DFT results

| compound | symmetry | case | method | remark | result |
|---|---|---|---|---|---|
| monoclinic CoAl2Ni | #8 | - | DFT (PBEsol) | - | density of states within about 0.2 eV of the Fermi level 0.522 states/eV per atom; mean Fermi velocity 3.273 10⁵ m/s |
| Sr2MgGe2O7 | P-421m | +1% uniaxial strain along [001], other dimensions held | DFT (PBE) | doubtful | hole mass (harmonic mean over directions) 5.682 m_e |